compound; symmetry; system; theory; remark; result
HfO₂; Pca2₁; La replacing Hf, charge +1, spin 1, about C1 symmetry, nucleus: O with 3 Hf at 2.13 to 2.24 Å and 1 O at 2.29 Å, with the most spin; HSE; "a lower, rearranged state exists; the defect's images may have set the spin's place; the electron may be partly the host's own"; net p spin on the atom (in its PAW sphere) 0.490 electrons
Ce-doped polar orthorhombic ZrO₂ (Pca2₁) with Ce on 12.5% of cation sites; -; (001) thin film, in-plane biaxial strain -2%, one Zr₂₈Ce₄O₆₄ quasirandom supercell, homogeneous ferroelectric switching along the Pbcm path in which O²⁻ penetrates the cation planes; r²SCAN; not checked against measurements; "switching barrier 129.3 meV per formula unit; energy of the reversed state relative to the start, with the dopants left in place -0.1 meV per formula unit; spontaneous polarization (half the charge switched along c) 70.8 μC/cm²"
Ru; P63/mmc; ordered alloy with Pd on 1 of 16 Ru sites, neutral Ru15Pd cell of symmetry P-6m2, in tension along [0001], other stresses relaxed; RPBE; -; "true tensile stress (at 1% tensile strain) 4.85 GPa; true tensile stress (at 2.5% tensile strain) 11.6 GPa; true tensile stress (at 5% tensile strain) 21.3 GPa; true tensile stress (at 7.5% tensile strain) 28.7 GPa; true tensile stress (at 8.8% tensile strain) 31.0 GPa; true tensile stress (at 10% tensile strain) 31.5 GPa"
Pt; Fm-3m; Si_Pt at the (111) CTB; r²SCAN; "not checked against measurements; a lower structure may be missing"; segregation energy (on the site nearest the fault plane, negative if bound) -0.040 eV